Simulation summary

K2NaAs [Cmcm] was studied in DFT-HSE06, where its magnetic moment equals 0.00 μB/atom. Within r²SCAN+rVV10, defect chalcopyrite cadmium aluminum selenide is found to have a formation energy of -0.95 eV/atom.